DFT results

formula & system & functional & remark & minimum energy thermochemically required for the reaction at 0 K [eV] \\
\hline
Br⁺ fragment ion production via e⁻ + CH$_2$ClBr → CH$_2$Cl + Br⁺ + 2e⁻ in the gas phase & - & B2GP-PLYP-D3(BJ)//ωB97X-D3(BJ) & this method's mean absolute error is over its lab check's limit & 14.30 \\
gas-phase EI fragmentation pathway WO(NH$_2$) + e⁻ → [WO]⁺ + NH$_2$ + 2e⁻ & - & CCSD(T)//ωB97X-D3(BJ) & not checked against measurements & 11.73 \\
the gas-phase dissociative ionization e⁻ + SnH2I2 → SnHI2⁺ + H + 2 e⁻ & - & r2SCAN-D4//ωB97X-D3(BJ) & not checked against measurements & 10.42 \\
gas-phase dissociative electron attachment e⁻ + NiCp(allyl) → NiCp + allyl⁻ & - & r2SCAN-D4//ωB97X-D3(BJ) & not checked against measurements & 3.16 \\
dissociative electron attachment to gas-phase ReO$_3$ yielding ReO$_2$⁻ + O & - & B2GP-PLYP-D3(BJ)//ωB97X-D3(BJ) & not checked against measurements & 4.29 \\
gas-phase ion-pair formation e⁻ + MoF5(SMe) → MoF5⁻ + SMe⁺ + e⁻ & - & ωB97M-V//ωB97X-D3(BJ) & not checked against measurements; far from the other functionals & 6.93 \\
gas-phase ion-pair formation e⁻ + SiF3(dmae) → SiF2(dmae)⁺ + F⁻ + e⁻ & dmae: 2-dimethylaminoethoxo & PBE0-D3(BJ)//ωB97X-D3(BJ) & not checked against measurements & 8.23 \\
gas-phase formation of the bare Ni⁺ ion via e⁻ + Ni(OAc) → Ni⁺ + OAc + 2e⁻ & - & CCSD(T)//ωB97X-D3(BJ) & not checked against measurements & 11.87 \\
dissociative electron capture by gaseous Ru(CO)$_2$(N$_2$) to form the Ru(CO)$_2$⁻ anion and neutral N$_2$ & - & CCSD(T)//ωB97X-D3(BJ) & not checked against measurements & -0.50 \\
the gas-phase dissociative ionization e⁻ + InH2(iPr) → InH(iPr) + H⁺ + 2 e⁻ & - & r2SCAN-D4//ωB97X-D3(BJ) & not checked against measurements & 16.43 \\
electron-induced dipolar dissociation of gaseous AsH$_2$(OH) into H⁻ and AsH(OH)⁺ & - & CCSD(T)//ωB97X-D3(BJ) & not checked against measurements & 10.48 \\
the gas-phase dissociative electron attachment e⁻ + Ni(PF3)3 → Ni(PF3)2⁻ + PF3 & - & PBE0-D3(BJ)//ωB97X-D3(BJ) & not checked against measurements; the double hybrid and the other functionals disagree & 0.63 \\
the gas-phase dissociative electron attachment e⁻ + Nb(OH)4 → Nb(OH)3 + OH⁻ & - & PBE0-D3(BJ)//ωB97X-D3(BJ) & not checked against measurements; a ground state's spin is unsure & 3.00 \\
the gas-phase dissociative ionization e⁻ + InCl2(dmp) → InCl2 + dmp⁺ (rearranged) + 2 e⁻ & dmp: 3-dimethylaminopropyl & PBE0-D3(BJ)//ωB97X-D3(BJ) & not checked against measurements & 8.43 \\
TiO + I⁻ channel of DEA to gaseous TiOI & - & CCSD(T)//ωB97X-D3(BJ) & not checked against measurements; some of this molecule's thresholds have a large triples correction & 0.33 \\
the gas-phase ion-pair formation e⁻ + GeF4(py) → GeF3(py)⁺ + F⁻ + e⁻ & py: pyridine & PBE0-D3(BJ)//ωB97X-D3(BJ) & not checked against measurements & 8.06 \\